First-principles data

[a photodiode's simulation (drift-diffusion, with HSE06's gap and carriers and r2SCAN+rVV10's spectrum)] monoclinic HgAg₂GeSeS₃ in Pc, wavelength: 940, thickness: 600, diameter: 5, bias: 1.2, gap: HSE06, bands: hse06: QE (λ = 940 nm) = 0.00 %, efficiency-bandwidth product = 0.00 GHz